Computed values

Sc-for-Al and O-for-N co-substitution pair at the (21-30) 180° domain wall of wurtzite-structure AlN, IDB* model, kink interval 2½ cells, step mechanism: kink motion, charge: +1, sites: (0.333, 0.667, 0) and (0.333, 0.667, -0.5) in nonpolar parent cell coordinates, wall area per defect: 82 Å²
functional: LDA on r2SCAN+rVV10 geometries
remark: not checked against measurements
energy barrier for moving the defect-free domain wall over the same wall area: 0.976 eV

B-for-Al and O-for-N co-substitution pair at the (10-10) 180° domain wall of wurtzite-structure AlN, IDB* zigzag wall, q = +1, defect sites (0.333, 0.667, 0) and (0.333, 0.667, -0.5) in the paraelectric reference cell, 93 Å² of wall per defect, wall kept planar as it moves
functional: r2SCAN on r2SCAN+rVV10 geometries
remark: not checked against measurements
energy barrier for moving the defect-free domain wall over the same wall area: 3.110 eV

O in place of N at the 180° domain wall on (21-30) in wurtzite AlN, an IDB* with a kink every 2½ cells, whose step moves those kinks, charge +1, one defect per 123 Å² of wall
functional: r2SCAN+rVV10
remark: not checked against measurements
energy barrier for moving the defect-free domain wall over the same wall area: 1.518 eV

Al_Hf–V_O complex at the 180° (100) domain wall in orthorhombic Pca2_1 Hf0.5Zr0.5O2, with the tetragonal pattern reversed and the polar layers in register, cations ordered in planes that alternate along c, charge +1, defect at (0, 0, 0) and (-0.25, -0.25, 0.25) of the non-polar parent's cell, 3-fold O site, one defect per 51 Å² of wall, wall moving with oxygen crossing the cation plane
functional: r2SCAN+rVV10
remark: not checked against measurements
energy barrier for moving the defect-free domain wall over the same wall area: 0.112 eV